DFT results

* Cl-terminated Si(001)-(2×1), reaction GeH4(g) + Cl* → GeH3* + HCl(g) (exchange with a surface group; the two bonds swap partners) at a surface Si atom, periodic surface cell, 2.36 nm²: HSE06-D3(BJ)//r2SCAN+rVV10 (remark: not checked against measurements) energy barrier measured from the adsorbed state 1.80 eV, transition-state energy relative to the separated reactants 1.62 eV, reverse activation energy from the adsorbed products 1.16 eV
* clean (100) facet of the cubic polymorph of TaN (distorted structure), surface N atom (bonded to 5 Ta, and to Mo of the adsorbate; 0.6 Å below the adsorbate-free surface's top heavy atom) beside intact adsorbed MoF6, areal coverage of 0.65 per square nanometer: r2SCAN+rVV10 (remark: the thin slab distorts; the surface is metastable, as it has a lower form; at best metastable, as a reacted form is lower) shortest N-Ta bond distance 2.19 Å, distance from N to its farthest bonded Ta neighbor 2.31 Å, length of the N-Mo bond to the adsorbed species 2.19 Å
* surface obtained from bare a-InGaZnO4 by exchanging 0.9 O per nm² for 2 F apiece, 1.16 nm^2 surface supercell: r2SCAN+rVV10 (remark: from a provisional projection; one patch of a glass that a learned potential made) ICOHP_avg,before of retained Ga–O back bonds for surface Ga that ends up bonded to 2 added F -5.37 eV, bond-averaged ICOHP for intact back bonds from surface Ga with 2 added F to neighboring O, after modification -5.91 eV
* the gas-phase dissociative electron attachment e⁻ + SbOCl → SbO + Cl⁻: B2GP-PLYP-D3(BJ)//ωB97X-D3(BJ) (remark: not checked against measurements) thermodynamic threshold energy at 0 K -0.17 eV
* single gas-phase pair of neutral O and Ca atoms, lowest electronic state found, unrestricted calculation: scalar-relativistic ωB97M-V (remark: unlike r2SCAN's) difference between the numbers of majority- and minority-spin electrons at 0.4 Å 2, difference between the numbers of majority- and minority-spin electrons at 0.45 Å 2
* pristine C54-TiSi2(001), reaction Hf(NMe2)4 → Hf(NMe2)3* + NMe2* (Hf(NMe2)4 = tetrakis(dimethylamido)hafnium) at a full inhibitor layer of butylphosphonic acid (bound by BuPO3H2 → PC4H10O3* + H*; 3.8 per nm²), simulation cell cross-section 1.57 nm²: r2SCAN+rVV10 (remark: not checked against measurements; from a constrained structure, not a true saddle; the slab has a lower form; the top may be a constrained point on the way into the layer) transition-state energy relative to the separated reactants 1.10 eV, reaction barrier from the adsorbed state 1.95 eV, change in transition-state energy due to the inhibitor (inhibited − uninhibited, most favorable site on each) 3.92 eV
* clean molybdenum (110) surface, reaction NMe2* + H* → HNMe2 (ligand's removal by adsorbed hydrogen; following HNMe2 → NMe2* + H*), periodic surface cell, 1.12 nm²: transition-state theory on rev-vdW-DF2//r2SCAN+rVV10 (remark: not checked against measurements; the products lie above the transition state) log₁₀ of the first-order rate constant for barrier crossing at 100 °C, in s⁻¹ -8.6, log₁₀ of the first-order rate constant for barrier crossing at 200 °C, in s⁻¹ -3.9, log₁₀ of the first-order rate constant for barrier crossing at 300 °C, in s⁻¹ -0.9, log₁₀ of the first-order rate constant for barrier crossing at 400 °C, in s⁻¹ 1.3
* PtSi(011) slab with one O atom substituted at the Pt site 1.0 Å below its Si-terminated surface, off-site relaxation of O, indices for a cell with b < a < c: rev-vdW-DF2 Δz of O from the topmost clean-surface atoms (positive outward) 0.59 Å, off-centre displacement of the oxygen atom 1.70 Å, d_min(O–Si) 1.71 Å, q_Bader(O) -1.56 e, maximum relaxation distance of any host atom 0.91 Å
* cyclic adsorbate cyclo[C(CH3)(O)CHCHCHCH] on a Rh(111) slab: optB88-vdW//rev-vdW-DF2 (remark: the same calculation in rev-vdW-DF2 missed its lab check) formation energy w.r.t. CH4(g) + H2O(g) + H2(g) 5.21 eV
* ferroelectric orthorhombic phase of HfO2 with 50% Zr on cation sites, the dopants filling neighbouring cation layers perpendicular to [100] one after another, mechanically free Hf16Zr16O64 cell, single-domain switching, spacer layers turning polar and polar layers nonpolar: r2SCAN+rVV10 (remark: this method missed its lab check; another path to the same state is lower; real films switch at far lower fields) intrinsic switching field from the maximum slope of the energy path, forward 17.4 MV/cm, intrinsic coercive field from the maximum slope of the switching path, backward 17.5 MV/cm
* single gas-phase pair of neutral Cr and I atoms, screened-to-unscreened ratio of the internuclear potential, for the lowest state found: scalar-relativistic r2SCAN (remark: not checked against measurements) Coulomb screening factor for atoms 2.2 Å apart -0.000253
* first transition state in the aqueous cleavage of the Zr-N bond of Zr(OH)3-NHZr(OH)3 (a cluster model of the oxidised surface of a nitride of Zr) by H3PO4, 3 further explicit waters, etchant at 1 mol/L, a path on which the metal first binds the new group; at this point: Zr-O forms: B3LYP-D4/C-PCM internuclear distance of the scissile Zr–N bond to the leaving group 2.230 Å, absolute value of the imaginary frequency 77 cm-1, Zr···O distance for the bond being formed 3.181 Å, angle θ between the incipient bond and the bond to the leaving group (LG) 74 degrees
* a-In-Zn-O (cation ratio In:Zn = 1:2), O atom (neighbours Zn at 1.96 Å (which has 4 O), In at 2.07 Å (4 O), In at 2.12 Å (6 O), Zn at 2.49 Å (4 O); 2.58 Å from the defect) at interstitial H (charge -1; as H on metal; nearest metals Zn at 1.7 Å, Zn at 1.8 Å, In at 2.1 Å, Zn at 3.1 Å and Zn at 3.7 Å): DFT-r2SCAN (remark: such values missed their lab check; a learned potential made the glass; usually not the lowest form at this charge) ¹⁷O quadrupolar coupling constant C_Q 4.87 MHz, asymmetry parameter η of the electric field gradient tensor 0.15
* surface-hydroxylated (0001) α-Al2O3 (areal density of bridging OH = 15.3 nm⁻²), surface Al atom (bonded to 5 O, and to S of the adsorbate; 0.8 Å below the adsorbate-free surface's top heavy atom) beside the adsorbed product of the step OH* + EtSH → SEt* + H2O, areal coverage of 0.73 per square nanometer: r2SCAN ΔSCF on r2SCAN+rVV10 geometries (remark: its lab check passed, but had no case like this; its calibration, in a metal, may not carry over; the product may have lower forms) binding energy Eb of the aluminum 2p3/2 level with respect to the vacuum level of the surface without adsorbates (calibrated to one measured line) 77.72 eV
* amorphous phase of In-Ga-Zn-O with 2:1:1 cation stoichiometry, O atom (bonded to 3 In and 1 Ga; 3.41 Å from the defect) at an O vacancy holding one H (charge -1; as H on metal; the missing O was bonded to 3 In and 1 Zn; nearest metals Ga at 1.6 Å, In at 1.7 Å, In at 2.4 Å, Zn at 3.0 Å and In at 3.6 Å): DFT-r2SCAN (remark: not checked against measurements; a learned potential made the glass; metals trap two of the electrons, and in HSE06 such forms are almost never as stable as charge +1; without the cell's charged background, about 0.2 eV higher per unit of positive charge; with the core hole its sign may differ) initial-state O 1s binding energy relative to the average for oxygen in the defect-free film -0.14 eV, O 1s binding energy shift in the initial-state approximation, relative to the same atom without the defect 0.07 eV
* cubic Ir (Fm-3m), close-packed step with a triangular microfacet (type B) between (111) terraces, unreconstructed, monatomic step, from vicinal (775), terrace width 14.9 Å: DFT-PBEsol relaxation-induced lowering of the step energy E_step per repeat unit along the edge 187 meV, total coordination deficit per step period relative to the terraces (r_cut = 3.25 Å) 2, translational period parallel to the ledge 2.71 Å, step height 2.21 Å
* SiCl2(OH)-Cl + H3O⁺(aq) (acid hydrolysis, Si–Cl cleavage), 3 extra explicit H2O, [etchant] = 1 M, associative pathway: ωB97M-V/SMD//B3LYP-D4 (remark: this method missed its lab check; probably too high, as the hydronium must stay beside the bond) ΔGRC relative to isolated reactants (T = 25 °C) 34.1 kJ mol⁻¹, ΔG‡(TS1) vs. separated reactants (Si–O formation, 25 °C) 71.4 kJ mol⁻¹, Gibbs free energy of the first intermediate (adduct) relative to the separated reactants at 25 °C 67.3 kJ mol⁻¹, free energy of intermediate 2 (an adduct) with respect to the isolated reactants at 25 °C 61.9 kJ mol⁻¹, ΔG(separated reactants → Si-Cl cleavage TS3) at 25 °C 66.8 kJ mol⁻¹, relative Gibbs energy of the post-reaction complex (25 °C, separated reactants as zero) 29.1 kJ mol⁻¹
* cubic diamond (C), point defect Au(i), at the chemical-potential limit giving the lowest formation energy, Δμ(Au) = 0 eV (elemental reference): r2SCAN with HSE06 band edges (remark: a lower state may be missing; not converged with the cell's size; the guest may have taken a host atom's site; not checked against measurements) formation energy at the VBM for charge state +1 20.92 eV, formation energy at the VBM for charge state -1 27.62 eV, ΔHf (EF = E_VBM + Eg/2) 23.57 eV
* bare monoclinic HfO2(-111), surface Hf atom (bonded to 6 O, and to F of the adsorbate; 0.8 Å below the adsorbate-free surface's top heavy atom) beside reacted ClF3 (split into ClF (on O) and 2 × F (on Hf)), coverage 0.76 per nm²: r2SCAN ΔSCF on r2SCAN+rVV10 geometries (remark: its lab check passed, but had no case like this; other products may be lower; less sure for a transition metal in a compound) Hf 4f7/2 relative binding energy (substrate line set to zero) -0.05 eV, Hf 4f7/2 initial-state shift vs. the substrate line -0.22 eV, final-state term of ΔEB(Hf 4f7/2) relative to the substrate peak 0.17 eV
* ligand dissociation step on Cu(111) (BHOC(CF3)(CHC(CF3)(O))* → hfac* + BH*), hfac: hexafluoroacetylacetonate: rev-vdW-DF2 (remark: not checked against measurements) ΔE_rxn (species adsorbed separately) 0.84 eV
* hydroxylated bixbyite Y2O3(111) slab with 3.1 OH_br per nm² plus 0.5 adsorbed HF per nm², removal of one surface atom as H2O(g), 1.94 nm^2 surface supercell: HSE06//r2SCAN+rVV10 (remark: not checked against measurements; an upper bound) energy cost of removal at the easiest site found, with any ligands abstracted from the surface 1.95 eV
* an adatom of O on free-standing monolayer SnO: rev-vdW-DF2 (remark: one charge is never the lowest in HSE06 (negative U); such values missed their lab check) transition level ε(2+/1+) measured from the VBM -0.01 eV, transition level ε(2+/1+) measured down from the CBM 3.05 eV, vacuum-referenced (+2/+1) charge transition level -5.59 eV, transition level ε(1+/0) measured from the VBM 0.04 eV, transition level ε(1+/0) measured down from the CBM 3.01 eV, vacuum-referenced (+1/0) charge transition level -5.55 eV
* cubic CoSi2 (Fm-3m), freestanding 1.23-nm-thick (111)-oriented thin film, slab of 12 atomic planes cleaved to leave Si 0.77 Å above the underlying Co plane on each face, conduction along [10-1] at 300 K: PBEsol on rescaled r2SCAN geometries (remark: not checked against measurements) G_ball/W (ΔEF = -0.2 eV) 13.7 G₀/nm, G_ball/W (ΔEF = -0.1 eV) 13.7 G₀/nm, G_ball/W (ΔEF = +0.1 eV) 11.8 G₀/nm, G_ball/W (ΔEF = +0.2 eV) 9.91 G₀/nm
* La2O3(0001) (hexagonal, hydroxylated, 10.0 OH/nm²), C atom (in C6H16HfN2; bonded to 3 H and N; one of 2 alike) of the adsorbed product of the step O-H* + O-Hf(NEtMe)3* → (O)2Hf(NEtMe)2* + HNEtMe (earlier: Hf(NEtMe)4 binds at O-H and loses NEtMe as HNEtMe), areal coverage of 0.83 per square nanometer: r2SCAN on r2SCAN+rVV10 geometries (remark: one of several forms of this termination; the surface is metastable, as it has a lower form; the product may have lower forms; a little less sure, as it converged slowly) QTAIM charge of C in the presence of the core hole, including the hole's charge -0.75 e, increase in the adsorbate's Bader electron population with the core hole (an overestimate of the charge transfer) 0.13
* non-crystalline HfO2 layer over a non-crystalline InGa3Zn2O8 underlayer, O atom (bonded to 2 Ga at 1.87 to 1.96 Å and 1 In at 2.24 Å; 2.7 Å from the defect's centre; 2.5 Å into the amorphous InGa3Zn2O8 from the interface) at an O vacancy (charge 0; 2.5 Å into the amorphous InGa3Zn2O8 from the interface) in a stack: HSE06 ΔSCF (remark: atoms' shifts narrowly missed their lab check; one small model of the interface) O 1s chemical shift relative to the same atom in the absence of the defect 0.09 eV
* methylated amorphous SiO2 with 2.8 × 10¹⁴ Si-CH3/cm² and 1.4 × 10¹⁴ OH/cm² (SiOCH model), reaction O-[C4H12NSi]* + HfCl4 → O-HfCl3* + [C4H12NSi]Cl at a full inhibitor layer of bis(dimethylamino)dimethylsilane (bound by SiMe2(NMe2)2 + H* → SiC4H12N* + C2H7N; 0.7 per nm²), lateral cell area 1.45 nm², under 10 Pa of gas: transition-state theory on r2SCAN+rVV10 (remark: not checked against measurements; one patch of a glass that a learned potential made; the slab may have a lower form; with estimated vibrations) log10 of the pre-exponential factor for the reaction from the adsorbed state in s⁻¹ at 250 °C 12.6, log10 of the rate constant from the adsorbed state in s⁻¹ at 250 °C -4.0
* β-Ga2O3 (space group C2/m) doped with 6.3×10²⁰ cm⁻³ H substituting for 1.11% of the O, periodic array of neutral dopants, site beside 3 Ga (1 of them tetrahedral), at the undoped r2SCAN lattice, site symmetry m: DFT-r2SCAN (remark: not checked against measurements; another form is close in energy, and other methods may prefer it) shift of the Fermi level relative to the conduction band edge due to spin-orbit coupling (rigid-band undoped host, same electron count) 0.000 eV
* gas-phase dissociation Rh(allyl)(CO)2 → Rh(CO)2 + allyl: B2GP-PLYP-D3(BJ)//ωB97X-D3(BJ) (remark: not checked against measurements) bond strength (BDE, 0 K) 3.50 eV
* zinc-blende Si0.5Ge0.5 (F-43m), B(Ge)-V(Si) pair, an ordered alloy, charge -1, spin 1, about C3v symmetry, nucleus: Ge with 4 Si at 2.40 to 2.42 Å, 4.09 Å from the atom with the most spin, mean of 6 alike: PBEsol on HSE06 geometries (remark: the ground state is unsure) net spin within the atom's Voronoi cell 0.030 electrons
* a shorted capacitor of tetragonal (P4mm) PbTiO3 (001) between Ir-ended IrAl(001) electrodes, 16 cation planes thick, ending in TiO2 below and PbO above, CsCl-type IrAl strained to fit the film, abrupt single-domain model, polarized away from the top interface, at the interface that the polarization points toward: r2SCAN+rVV10 (remark: not checked against measurements; the electrode is strained by up to 8.3%) interface distance d from the film's terminal cations to the electrode's first atomic layer 1.88 Å, rumpling of the electrode's first atomic plane 0.01 Å, net Bader charge on the half of the electrode adjacent to the interface -1.00 e/nm², mean Bader charge on the outermost oxygen atoms of the film -1.18 e, largest outward offset of the film's O from its terminal cation layer -0.28 Å
* aqueous-phase conversion of [Fe(C2H7O7P2)(OH)(H2O)4]⁺ to [Fe(C2H6O7P2)(OH)(H2O)3] with release of H2O and H⁺, ligand, in any protonation state: 1-hydroxyethane-1,1-diphosphonate: LC-ωPBE-D3(BJ)/SMD//B3LYP-D4 with no outer waters and a literature proton hydration energy (remark: the same calculation in ωB97M-V/SMD missed its lab check; the method's mean absolute error on like measurements is 4.1 log units) pK_a at 25 °C -2.2
* SiH2(CH3)2* → SiH(CH3)2* + H* on Ru(0001): rev-vdW-DF2 (remark: this method missed its lab check; it probably has a faster way to split; no saddle was found on the path; a reactant or product has no intact minimum) apparent activation energy along the proposed path, relative to the reactant in the gas phase -2.52 eV